According to r²SCAN+rVV10, AlGeS3 (R-3, rhombohedral) has an elastic shear modulus of 27 GPa and an elastic modulus of 66 GPa.
At the HSE level, MgMo2O9Zn2 (P2_1/m, monoclinic) shows a calculated energy band gap of 5.03 eV.
At the r²SCAN+rVV10 level, BaHfSb2 (R-3m, rhombohedral) (elements: metals) shows a lowest formation energy of an AB + BA antisite defect pair of 2.87 eV.
According to r²SCAN, Li2Na4O10S2 (I4/mmm, tetragonal) has an enthalpy of formation of -1.82 eV per atom.
At the r²SCAN level, Cd12Mg17 (I-43m, cubic) shows an average volume per atom of 22.1 Å3/atom.
At the r²SCAN+rVV10 level, beta-Ag2Te shows an elastic shear modulus of 16 GPa and an elastic modulus of 41 GPa.
According to HSE, BaGd2Lu2NO7Rb3 (Cm, monoclinic) has a calculated energy band gap of 2.75 eV.
According to r²SCAN, a Cu17GaP9(301) slab (I-4m2, tetragonal) has a surface formation energy of 0.72 J/m2.
At the HSE level, GaGdGe6In10Te36 (P1, triclinic) shows a calculated energy band gap of 1.24 eV.
At the r²SCAN level, neutral V(Ca) in AgAs4Ca2Cd3 (Pm, monoclinic) (Ca-rich) shows an E_form of 4.48 eV.
At the r²SCAN+rVV10 level, Rb3Mg3CH3Br8 (Ama2, orthorhombic) shows an enthalpy of formation of -1.42 eV per atom.
At the G₀W₀@r²SCAN level, CaN2Si (I-42d, tetragonal) shows a calculated Eg^G₀W₀ of 6.24 eV. Experimentally, CaN2Si (orthorhombic, Pbca) has an optical gap of 4.16 eV (powder, diffuse reflection spectrum).
At the r²SCAN+rVV10 level, LaLiOTe (P4/nmm, tetragonal) shows an enthalpy of formation of -2.53 eV per atom.
According to r²SCAN+rVV10, neutral V(Ba) in B5Ba10CuN12 (C2/m, monoclinic) (remark: unsure) has a vacancy-induced change in total magnetic moment of 0.00 μ_B.
At the r²SCAN level, Chevrel-phase Mo6Se8Sn shows an elastic shear modulus of 23 GPa and an elastic modulus of 61 GPa.
According to r²SCANh, AsGe (C2/m, monoclinic) has a net magnetic moment μ of 0.00 μB per atom.